At the r²SCAN+rVV10 shifted to the HSE06 gap level, tetragonal K2BeSnS4 (space group I-4) shows an optical absorption edge at 1 μm⁻¹ (direct transitions only) of 3.51 eV, a calculated onset energy in excess of the band gap Eg of 0.07 eV, an optical absorption edge at 10 μm⁻¹ (direct transitions only) of 4.00 eV, an α at 589 nm (direct transitions only) of 0.00 per μm and a photovoltaic efficiency limit of a 0.5 μm film from direct optical transitions of 1.2 %.
At the r²SCAN+U shifted to the HSE06 gap level, MnS3O9 (space group Cc) shows an optical absorption edge at 1 μm⁻¹ (direct transitions only) of 3.32 eV, a calculated onset energy in excess of the band gap Eg of 0.07 eV, an optical absorption edge at 10 μm⁻¹ (direct transitions only) of 4.30 eV, an α at 589 nm (direct transitions only) of 0.00 per μm and a photovoltaic efficiency limit of a 0.5 μm film from direct optical transitions of 0.9 %.
At the r²SCAN shifted to the HSE06 gap level, rhombohedral K6TeO6 (space group R-3) shows an optical absorption edge at 1 μm⁻¹ (direct transitions only) of 3.98 eV, a calculated onset energy in excess of the band gap Eg of 0.63 eV, an optical absorption edge at 10 μm⁻¹ (direct transitions only) of 4.53 eV, an α at 589 nm (direct transitions only) of 0.00 per μm and a photovoltaic efficiency limit of a 0.5 μm film from direct optical transitions of 0.2 %.
At the r²SCAN+rVV10 shifted to the HSE06 gap level, triclinic C13H19Cl2NO (space group P-1) shows an optical absorption edge at 1 μm⁻¹ (direct transitions only) of 3.95 eV, a calculated onset energy in excess of the band gap Eg of 0.08 eV, an optical absorption edge at 10 μm⁻¹ (direct transitions only) of 4.17 eV, an α at 589 nm (direct transitions only) of 0.00 per μm and a photovoltaic efficiency limit of a 0.5 μm film from direct optical transitions of 0.0 %.
According to r²SCAN shifted to the HSE06 gap, rhombohedral Li4Ho3TmS8 (space group R-3m) (remark: 4f levels left out) has an optical absorption edge at 1 μm⁻¹ (direct transitions only) of 3.92 eV, a calculated onset energy in excess of the band gap Eg of 1.03 eV, an optical absorption edge at 10 μm⁻¹ (direct transitions only) of 3.98 eV, an α at 589 nm (direct transitions only) of 0.00 per μm and a photovoltaic efficiency limit of a 0.5 μm film from direct optical transitions of 0.1 %.
At the r²SCAN+U shifted to the HSE06 gap level, monoclinic HoCoB5O10 (space group P2_1/c) (remark: 4f levels left out) shows an optical absorption edge at 1 μm⁻¹ (direct transitions only) of 5.06 eV, a calculated onset energy in excess of the band gap Eg of 0.02 eV, an optical absorption edge at 10 μm⁻¹ (direct transitions only) of 7.81 eV, an α at 589 nm (direct transitions only) of 0.00 per μm and a photovoltaic efficiency limit of a 0.5 μm film from direct optical transitions of 0.0 %.
At the r²SCAN shifted to the HSE06 gap level, monoclinic Rb3TaCl2F6 (space group C2/m) shows an optical absorption edge at 1 μm⁻¹ (direct transitions only) of 5.18 eV, a calculated onset energy in excess of the band gap Eg of 0.21 eV, an optical absorption edge at 10 μm⁻¹ (direct transitions only) of 8.07 eV, an α at 589 nm (direct transitions only) of 0.00 per μm and a photovoltaic efficiency limit of a 0.5 μm film from direct optical transitions of 0.0 %.
According to r²SCAN shifted to the HSE06 gap, monoclinic FrRbSnO3 (space group C2/c) has an optical absorption edge at 1 μm⁻¹ (direct transitions only) of 3.68 eV, a calculated onset energy in excess of the band gap Eg of 0.24 eV, an optical absorption edge at 10 μm⁻¹ (direct transitions only) of 4.68 eV, an α at 589 nm (direct transitions only) of 0.00 per μm and a photovoltaic efficiency limit of a 0.5 μm film from direct optical transitions of 0.8 %.
At the r²SCAN+U shifted to the HSE06 gap level, tetragonal FeVO4 (space group I-4) shows an optical absorption edge at 1 μm⁻¹ (direct transitions only) of 3.91 eV, a calculated onset energy in excess of the band gap Eg of 0.00 eV, an optical absorption edge at 10 μm⁻¹ (direct transitions only) of 3.99 eV, an α at 589 nm (direct transitions only) of 0.00 per μm and a photovoltaic efficiency limit of a 0.5 μm film from direct optical transitions of 0.1 %.
According to r²SCAN+rVV10 shifted to the HSE06 gap, orthorhombic Cs2CaTe2 (space group Ibam) has an optical absorption edge at 1 μm⁻¹ (direct transitions only) of 3.42 eV, a calculated onset energy in excess of the band gap Eg of 0.36 eV, an optical absorption edge at 10 μm⁻¹ (direct transitions only) of 3.93 eV, an α at 589 nm (direct transitions only) of 0.00 per μm and a photovoltaic efficiency limit of a 0.5 μm film from direct optical transitions of 1.4 %.
At the r²SCAN shifted to the HSE06 gap level, rhombohedral K6NpO6 (space group R-3) shows an optical absorption edge at 1 μm⁻¹ (direct transitions only) of 5.26 eV, a calculated onset energy in excess of the band gap Eg of 1.10 eV, an optical absorption edge at 10 μm⁻¹ (direct transitions only) of 5.32 eV, an α at 589 nm (direct transitions only) of 0.00 per μm and a photovoltaic efficiency limit of a 0.5 μm film from direct optical transitions of 0.0 %.
According to r²SCAN shifted to the HSE06 gap with spin–orbit coupling, trigonal K3YU2O9 (space group P-3m1) has an optical absorption edge at 1 μm⁻¹ (direct transitions only) of 3.62 eV, a calculated onset energy in excess of the band gap Eg of 0.18 eV, an optical absorption edge at 10 μm⁻¹ (direct transitions only) of 4.51 eV, an α at 589 nm (direct transitions only) of 0.00 per μm and a photovoltaic efficiency limit of a 0.5 μm film from direct optical transitions of 0.8 %.
According to r²SCAN+rVV10 shifted to the HSE06 gap, monoclinic C4H10N8O8 (space group P2_1/c) has an optical absorption edge at 1 μm⁻¹ (direct transitions only) of 4.76 eV, a calculated onset energy in excess of the band gap Eg of 0.02 eV, an optical absorption edge at 10 μm⁻¹ (direct transitions only) of 4.90 eV, an α at 589 nm (direct transitions only) of 0.00 per μm and a photovoltaic efficiency limit of a 0.5 μm film from direct optical transitions of 0.0 %.
According to r²SCAN+U shifted to the HSE06 gap, rhombohedral K4MnF6 (space group R-3c) has an optical absorption edge at 1 μm⁻¹ (direct transitions only) of 7.07 eV, a calculated onset energy in excess of the band gap Eg of 2.13 eV, an optical absorption edge at 10 μm⁻¹ (direct transitions only) of 8.60 eV, an α at 589 nm (direct transitions only) of 0.00 per μm and a photovoltaic efficiency limit of a 0.5 μm film from direct optical transitions of 0.0 %.
According to r²SCAN+rVV10 shifted to the HSE06 gap, monoclinic C9H6BrNO2 (space group P2_1/c) has an optical absorption edge at 1 μm⁻¹ (direct transitions only) of 3.89 eV, a calculated onset energy in excess of the band gap Eg of 0.02 eV, an optical absorption edge at 10 μm⁻¹ (direct transitions only) of 3.98 eV, an α at 589 nm (direct transitions only) of 0.00 per μm and a photovoltaic efficiency limit of a 0.5 μm film from direct optical transitions of 0.1 %.
According to r²SCAN shifted to the HSE06 gap with spin–orbit coupling, monoclinic Bi2Ti2O7 (space group C2/m) has an optical absorption edge at 1 μm⁻¹ (direct transitions only) of 3.81 eV, a calculated onset energy in excess of the band gap Eg of 0.36 eV, an optical absorption edge at 10 μm⁻¹ (direct transitions only) of 4.10 eV, an α at 589 nm (direct transitions only) of 0.00 per μm and a photovoltaic efficiency limit of a 0.5 μm film from direct optical transitions of 0.4 %.
According to r²SCAN shifted to the HSE06 gap, monoclinic Na2MoTe4O12 (space group C2/c) has an optical absorption edge at 1 μm⁻¹ (direct transitions only) of 3.79 eV, a calculated onset energy in excess of the band gap Eg of 0.10 eV, an optical absorption edge at 10 μm⁻¹ (direct transitions only) of 3.97 eV, an α at 589 nm (direct transitions only) of 0.00 per μm and a photovoltaic efficiency limit of a 0.5 μm film from direct optical transitions of 0.3 %.
At the r²SCAN+rVV10 shifted to the HSE06 gap level, rhombohedral NaCaCl3 (space group R-3) shows an optical absorption edge at 1 μm⁻¹ (direct transitions only) of 7.06 eV, a calculated onset energy in excess of the band gap Eg of 0.08 eV, an optical absorption edge at 10 μm⁻¹ (direct transitions only) of 7.50 eV, an α at 589 nm (direct transitions only) of 0.00 per μm and a photovoltaic efficiency limit of a 0.5 μm film from direct optical transitions of 0.0 %.
At the r²SCAN+rVV10 shifted to the HSE06 gap level, rhombohedral C18H6Mg3O12 (space group R-3) shows an optical absorption edge at 1 μm⁻¹ (direct transitions only) of 4.40 eV, a calculated onset energy in excess of the band gap Eg of 0.07 eV, an optical absorption edge at 10 μm⁻¹ (direct transitions only) of 4.52 eV, an α at 589 nm (direct transitions only) of 0.00 per μm and a photovoltaic efficiency limit of a 0.5 μm film from direct optical transitions of 0.0 %.
According to r²SCAN+rVV10 shifted to the HSE06 gap, monoclinic Ca2PbMgBr8 (space group P2/m) has an optical absorption edge at 1 μm⁻¹ (direct transitions only) of 4.67 eV, a calculated onset energy in excess of the band gap Eg of 0.41 eV, an optical absorption edge at 10 μm⁻¹ (direct transitions only) of 4.82 eV, an α at 589 nm (direct transitions only) of 0.00 per μm and a photovoltaic efficiency limit of a 0.5 μm film from direct optical transitions of 0.0 %.
According to r²SCAN+U shifted to the HSE06 gap, monoclinic BaFe4Ti2O11 (space group C2/c) has an optical absorption edge at 1 μm⁻¹ (direct transitions only) of 3.26 eV, a calculated onset energy in excess of the band gap Eg of 0.30 eV, an optical absorption edge at 10 μm⁻¹ (direct transitions only) of 3.53 eV, an α at 589 nm (direct transitions only) of 0.00 per μm and a photovoltaic efficiency limit of a 0.5 μm film from direct optical transitions of 2.7 %.
At the r²SCAN shifted to the HSE06 gap level, monoclinic Li6Ho(BO3)3 (space group P2_1/c) (remark: 4f levels left out) shows an optical absorption edge at 1 μm⁻¹ (direct transitions only) of 7.33 eV, a calculated onset energy in excess of the band gap Eg of 0.74 eV, an optical absorption edge at 10 μm⁻¹ (direct transitions only) of 8.18 eV, an α at 589 nm (direct transitions only) of 0.00 per μm and a photovoltaic efficiency limit of a 0.5 μm film from direct optical transitions of 0.0 %.
According to r²SCAN+U+rVV10 shifted to the HSE06 gap, hexagonal RbNiBr3 (space group P6_3/mmc) has an optical absorption edge at 1 μm⁻¹ (direct transitions only) of 3.73 eV, a calculated onset energy in excess of the band gap Eg of 0.11 eV, an optical absorption edge at 10 μm⁻¹ (direct transitions only) of 3.91 eV, an α at 589 nm (direct transitions only) of 0.00 per μm and a photovoltaic efficiency limit of a 0.5 μm film from direct optical transitions of 0.5 %.
According to r²SCAN shifted to the HSE06 gap, trigonal RaGaAlO4 (space group P321) has an optical absorption edge at 1 μm⁻¹ (direct transitions only) of 5.12 eV, a calculated onset energy in excess of the band gap Eg of 0.20 eV, an optical absorption edge at 10 μm⁻¹ (direct transitions only) of 5.87 eV, an α at 589 nm (direct transitions only) of 0.00 per μm and a photovoltaic efficiency limit of a 0.5 μm film from direct optical transitions of 0.0 %.
According to r²SCAN+rVV10 shifted to the HSE06 gap, monoclinic Sr5PbSe6 (space group C2/m) has an optical absorption edge at 1 μm⁻¹ (direct transitions only) of 3.66 eV, a calculated onset energy in excess of the band gap Eg of 0.44 eV, an optical absorption edge at 10 μm⁻¹ (direct transitions only) of 4.04 eV, an α at 589 nm (direct transitions only) of 0.00 per μm and a photovoltaic efficiency limit of a 0.5 μm film from direct optical transitions of 0.7 %.
According to r²SCAN+U shifted to the HSE06 gap, orthorhombic FrNiVF6 (space group Imma) has an optical absorption edge at 1 μm⁻¹ (direct transitions only) of 5.27 eV, a calculated onset energy in excess of the band gap Eg of 1.56 eV, an optical absorption edge at 10 μm⁻¹ (direct transitions only) of 7.07 eV, an α at 589 nm (direct transitions only) of 0.00 per μm and a photovoltaic efficiency limit of a 0.5 μm film from direct optical transitions of 0.1 %.
According to r²SCAN+rVV10 shifted to the HSE06 gap, orthorhombic C10H13Br2N (space group Fdd2) has an optical absorption edge at 1 μm⁻¹ (direct transitions only) of 4.13 eV, a calculated onset energy in excess of the band gap Eg of 0.03 eV, an optical absorption edge at 10 μm⁻¹ (direct transitions only) of 4.27 eV, an α at 589 nm (direct transitions only) of 0.00 per μm and a photovoltaic efficiency limit of a 0.5 μm film from direct optical transitions of 0.0 %.
According to r²SCAN+rVV10 shifted to the HSE06 gap, orthorhombic Na2LiI2Br (space group Cmc2_1) has an optical absorption edge at 1 μm⁻¹ (direct transitions only) of 5.08 eV, a calculated onset energy in excess of the band gap Eg of 0.03 eV, an optical absorption edge at 10 μm⁻¹ (direct transitions only) of 5.91 eV, an α at 589 nm (direct transitions only) of 0.00 per μm and a photovoltaic efficiency limit of a 0.5 μm film from direct optical transitions of 0.0 %.
At the r²SCAN shifted to the HSE06 gap level, orthorhombic Cs2Te2O5 (space group Pbca) shows an optical absorption edge at 1 μm⁻¹ (direct transitions only) of 3.83 eV, a calculated onset energy in excess of the band gap Eg of 0.00 eV, an optical absorption edge at 10 μm⁻¹ (direct transitions only) of 4.03 eV, an α at 589 nm (direct transitions only) of 0.00 per μm and a photovoltaic efficiency limit of a 0.5 μm film from direct optical transitions of 0.2 %.
According to r²SCAN+rVV10 shifted to the HSE06 gap, C8H24Cl4N2Pb (space group Cmc21) has an optical absorption edge at 1 μm⁻¹ (direct transitions only) of 4.05 eV, a calculated onset energy in excess of the band gap Eg of 0.02 eV, an optical absorption edge at 10 μm⁻¹ (direct transitions only) of 4.70 eV, an α at 589 nm (direct transitions only) of 0.00 per μm and a photovoltaic efficiency limit of a 0.5 μm film from direct optical transitions of 0.0 %.
According to r²SCAN shifted to the HSE06 gap, orthorhombic Sr(OH)I (space group Pnma) has an optical absorption edge at 1 μm⁻¹ (direct transitions only) of 5.00 eV, a calculated onset energy in excess of the band gap Eg of 0.13 eV, an optical absorption edge at 10 μm⁻¹ (direct transitions only) of 5.63 eV, an α at 589 nm (direct transitions only) of 0.00 per μm and a photovoltaic efficiency limit of a 0.5 μm film from direct optical transitions of 0.0 %.
According to r²SCAN shifted to the HSE06 gap, trigonal LiTlCuF6 (space group P-31c) has an optical absorption edge at 1 μm⁻¹ (direct transitions only) of 3.26 eV, a calculated onset energy in excess of the band gap Eg of 0.02 eV, an optical absorption edge at 10 μm⁻¹ (direct transitions only) of 4.53 eV, an α at 589 nm (direct transitions only) of 0.00 per μm and a photovoltaic efficiency limit of a 0.5 μm film from direct optical transitions of 2.1 %.